First-principles data

LAK predicts that CdZnSSe in No. 156 (uniaxial [0001] strain of +3.6%) has a directional harmonic mean hole mass ⟨1/mh*⟩⁻¹ of 0.424 m_e.